DFT results

low-density amorphous InGaZnO4 (mass density 4.75 g/cm³) containing an O_i defect, at a site where it rests at charge 0 as a peroxide ion, with O bonded to Ga at 1.89 Å, In at 2.15 Å, and O bonded to Zn at 2.05 Å, In at 2.22 Å, Fermi level at the conduction band minimum, against ½O2 / DD-PBE0 (remark: a learned potential made the glass; not checked against measurements, and a related check on crystals missed; a single hole may be bound too weakly; one site in one model; includes a lasting rearrangement of the glass; a lower form of another sort isn't counted) / formation energy (charge -1) -0.22 eV
amorphous SiO2 with a methylated surface, used as a model of SiOCH, having 2.8 Si-CH3 and 1.4 OH per square nanometer, reaction O-H* + Ge2H6 → O-GeH2(GeH3)* + H2, A = 1.45 nm² per cell / r2SCAN+rVV10 (remark: one patch of a glass that a learned potential made; the slab may have a lower form) / Bader charge of the reacting O atom at the transition state -1.47 e / Bader charge of the reacting Ge atom at the transition state 1.19 e